DFT results

crystal  symmetry  case  method  remark  result
Hf-Ni compound HfNi5  Cmmm  biaxial ε∥ = -3%, (100) plane  TASK  doubtful: the average over energy may be far from the value at the Fermi level itself, and can even change the other way  electronic DOS in a window of about ±0.2 eV centered on the Fermi energy 0.850 states/eV per atom
Nb-Co compound NbCo5  P-62m  cell parameters taken from MnCo5  mBEEF  -  electronic DOS in a window of about ±0.2 eV centered on the Fermi energy 1.052 states/eV per atom; near-EF spin polarization -37.14 %; maximum local spin moment 1.495 Bohr magnetons
ZrHfNiSi3 (zirconium hafnium nickel silicide)  Amm2  -  PBEsol  -  softest optical mode frequency at q = 0 (negative if unstable) 115.3 1/cm
Ir-Cu-Pd compound Ir2Cu2Pd  R-3m  -  PET-OMat-S (machine-learned potential)  -  mean atomic volume 13.8 Å3/atom
Mg2SSe  R-3m  at 2.5 GPa  PET-OMAD-S (machine-learned potential)  -  average κL at room temperature 6.959 W/m·K; κ_lat ⊥ c at room temperature 6.706 W/m·K; κL,c(300 K) 7.465 W/m·K; κl,avg (300 K, no isotope scattering) 7.209 W/m·K
MgLa2ZrO6 (magnesium lanthanum zirconium oxide)  C2/m  -  PBEsol  doubtful  orientationally averaged effective hole mass (harmonic average) 1.879 m0
indium disilicate  C2/m  -  HSE06+BSE  -  n_BSE(589 nm) 1.867
HgCd4Se2Te3  R3m  -  mBEEF  -  orientationally averaged effective hole mass (harmonic average) 0.136 m0